Calculated properties

Q: What does optPBE-vdW give for Ti3Ge5As (space group C2)?
A: The average volume per atom is 16.4 Å^3/atom.